{"formula": "BaIn2", "sg": "#191", "xc": "PBEsol", "min. optical phonon freq. at Γ (imag. as negative) [cm-1]": 16.63}
{"formula": "CsZn4BiAs2", "sg": "#123", "xc": "r2SCAN", "min. optical phonon freq. at Γ (imag. as negative) [cm-1]": -41.55}
{"formula": "RaCu2Cl6", "sg": "#71", "xc": "HSE06", "remark": "doubtful: it relaxed to a cell whose proportions differ from the given one's by over 8%", "min. optical phonon freq. at Γ (imag. as negative) [cm-1]": 22.89}
{"formula": "CsRbTeF6", "sg": "#143", "case": "ε_biax = -1% in the (0001) plane", "xc": "PBEsol", "min. optical phonon freq. at Γ (imag. as negative) [cm-1]": 42.15, "mean electronic dielectric constant ε∞": 2.493, "mean long-wavelength refractive index": 1.579, "optical birefringence (extraordinary minus ordinary)": -0.054}
{"formula": "CO2", "sg": "#167", "case": "pressure: 1 GPa", "xc": "r²SCAN+D3(BJ)", "min. optical phonon freq. at Γ (imag. as negative) [cm-1]": 35.64}
{"formula": "Ba2AuCuP2", "sg": "#187", "xc": "PET-OMat-S (machine-learned potential)", "min. optical phonon freq. at Γ (imag. as negative) [cm-1]": 63.97}
{"formula": "Ag5Al", "sg": "#123", "case": "uniaxially strained by +0.75% along [100]", "xc": "r2SCAN", "min. optical phonon freq. at Γ (imag. as negative) [cm-1]": 55.50}
{"formula": "Al5As3Bi2", "sg": "R3m", "xc": "MACE-MPA-0 (machine-learned potential)", "min. optical phonon freq. at Γ (imag. as negative) [cm-1]": 30.46}
{"formula": "Ti2NiAl3", "sg": "#166", "case": "lattice fixed to that of Ti2PdAl3", "xc": "r2SCAN", "min. optical phonon freq. at Γ (imag. as negative) [cm-1]": 111.8}
{"formula": "SnBrI", "sg": "#12", "case": "lattice fixed to that of PbBrI", "xc": "rVV10", "min. optical phonon freq. at Γ (imag. as negative) [cm-1]": 25.46}
{"formula": "CaCrMnP2", "sg": "#119", "xc": "HSE06", "remark": "doubtful: it relaxed to a cell whose proportions differ from the given one's by over 8%", "min. optical phonon freq. at Γ (imag. as negative) [cm-1]": 130.3}
{"formula": "chalcopyrite AgGaS2", "sg": "I-42d", "case": "+2.4% uniaxial strain along [110], other dimensions held", "xc": "HSE06", "min. optical phonon freq. at Γ (imag. as negative) [cm-1]": 40.29}
{"formula": "Sr2Li2MgO2Se2", "sg": "#139", "xc": "PBEsol", "min. optical phonon freq. at Γ (imag. as negative) [cm-1]": 94.76, "mean electronic dielectric constant ε∞": 4.849, "mean long-wavelength refractive index": 2.202, "optical birefringence (extraordinary minus ordinary)": 0.068}
{"formula": "YScIn2N4", "sg": "#123", "case": "+3.6% (001) biaxial strain, out-of-plane dimension fixed", "xc": "r2SCAN", "remark": "doubtful", "min. optical phonon freq. at Γ (imag. as negative) [cm-1]": -175.5}
{"formula": "SnZrCl6", "sg": "#148", "case": "uniaxially strained by +0.8% along [0001]", "xc": "PET-MAD-S 1.6 (machine-learned potential)", "min. optical phonon freq. at Γ (imag. as negative) [cm-1]": 35.87}
{"formula": "FeCu4S4", "sg": "#121", "case": "pressure: 4.5 GPa", "xc": "r2SCAN", "min. optical phonon freq. at Γ (imag. as negative) [cm-1]": 79.43}
{"formula": "IrPtSn4", "sg": "#123", "case": "+1.6% (001) biaxial strain, out-of-plane dimension fixed", "xc": "r2SCAN", "min. optical phonon freq. at Γ (imag. as negative) [cm-1]": 78.84}
{"formula": "Y2Ru2Zn", "sg": "Immm", "xc": "HSE06", "min. optical phonon freq. at Γ (imag. as negative) [cm-1]": 110.2}
{"formula": "ordered CuIn0.5Ga0.5", "sg": "#123", "case": "lattice fixed to that of Ir2InGa", "xc": "MACE-MPA-0 (machine-learned potential)", "min. optical phonon freq. at Γ (imag. as negative) [cm-1]": 62.99}
{"formula": "NaBiSe2", "sg": "#166", "xc": "PET-OMat-S (machine-learned potential)", "min. optical phonon freq. at Γ (imag. as negative) [cm-1]": 69.31}
{"formula": "NaYSSe", "sg": "#160", "xc": "PBEsol", "min. optical phonon freq. at Γ (imag. as negative) [cm-1]": 124.1, "mean electronic dielectric constant ε∞": 5.841, "mean long-wavelength refractive index": 2.417, "optical birefringence (extraordinary minus ordinary)": -0.346}
{"formula": "In4GaP3As2", "sg": "R3m", "xc": "GFN1-xTB (tight binding)", "min. optical phonon freq. at Γ (imag. as negative) [cm-1]": 23.52}
{"formula": "Mo3Rh2Ni", "sg": "P-6m2", "xc": "SevenNet-0 (machine-learned potential)", "min. optical phonon freq. at Γ (imag. as negative) [cm-1]": 42.73}
{"formula": "RbCaSbI6", "sg": "P312", "case": "-0.75% biaxial strain in the (0001) plane", "xc": "SG4", "min. optical phonon freq. at Γ (imag. as negative) [cm-1]": 15.58}
{"formula": "TiGa2Al3", "sg": "#115", "xc": "SevenNet-0 (machine-learned potential)", "min. optical phonon freq. at Γ (imag. as negative) [cm-1]": 62.65}
{"formula": "Ga5N2As3", "sg": "R3m", "xc": "r2SCAN", "min. optical phonon freq. at Γ (imag. as negative) [cm-1]": 48.81}
{"formula": "Sc3GaN4", "sg": "Cmmm", "case": "-1.5% biaxial strain in the (010) plane, other dimensions held", "xc": "PBEsol", "min. optical phonon freq. at Γ (imag. as negative) [cm-1]": 98.61}
{"formula": "CdIn2GeSbAs3", "sg": "#8", "xc": "SevenNet-l3i5 (machine-learned potential)", "min. optical phonon freq. at Γ (imag. as negative) [cm-1]": 47.01}
{"formula": "HfSiC2", "sg": "#31", "xc": "PET-MAD-S 1.6 (machine-learned potential)", "min. optical phonon freq. at Γ (imag. as negative) [cm-1]": 118.5}
{"formula": "CaPtH4", "sg": "#71", "xc": "PBEsol", "min. optical phonon freq. at Γ (imag. as negative) [cm-1]": 99.90}
{"formula": "Sc2AlN3", "sg": "#139", "case": "pressure: 4.5 GPa", "xc": "PET-MAD-S 1.6+D3(BJ) (machine-learned potential)", "min. optical phonon freq. at Γ (imag. as negative) [cm-1]": 166.9}
{"formula": "ZnHg4Se2Te3", "sg": "#119", "case": "lattice fixed to that of CdHg4Se2Te3", "xc": "r2SCAN", "min. optical phonon freq. at Γ (imag. as negative) [cm-1]": 16.62}